Calculated properties

| Crystal | System | Theory | Remark | Lowest phonon resonance frequency (sharp or broad resonance) in the scattering phase shifts [THz] |
|---|---|---|---|---|
| corundum (Al2O3) | As atom occupying an Al lattice site (AsAl), charge state q = 0 | r²SCAN + T-matrix | not checked against measurements | 4.9 |
| zinc-blende SiC | W atom occupying a Si lattice site (WSi), q = +2 | PBEsol (partly with r²SCAN force constants) + T-matrix | not checked against measurements; the defect's scattering is probably a little low; a charged defect's resonance can depend on the cell's size; from a small supercell, whose images affect the defect strongly | 4.0 |